Simulation summary

- SnP3 (R-3m, No. 166): r2SCAN G 29.0 GPa, Young's modulus 72.4 GPa, negative ratio of transverse to axial strain 0.25, ρ 4.13 g/cm³, bulk modulus 43.5 GPa, elastic anisotropy (universal index) 2.0 [experiment: density 4.1 g/cm³ (273 K)]
- GaAuTe4 (C2/m, No. 12): r²SCAN+rVV10 L* value 86, a* coordinate in CIELAB color space -1, b* (CIELAB color) 2, chroma (C*ab) 3